DFT results

| Compound | Space group | Method | net spin moment [μB/atom] |
|---|---|---|---|
| WO(PO4) | P2_12_12_1, orthorhombic | r2SCAN+U | 0.14 |
| EuPu2H8 | Immm, orthorhombic | DFT-r2SCAN | 1.55 |
| La3Zn2Ge | P-3m1, trigonal | DFT-r2SCAN | 0.00 |
| CsTlMn2Br6 | C2/c | r2SCAN+U+rVV10 | 0.00 |
| Ca3Sc2NpN6 | C2/m, monoclinic | DFT-r2SCAN | 0.08 |
| CsNpPo2 | P63/mmc | r2SCAN+rVV10 | 0.00 |
| NiSc7Cl12 | R-3, rhombohedral | DFT-r2SCAN | 0.05 |
| Mn3Co | P-1, triclinic | DFT-r2SCAN | 0.00 |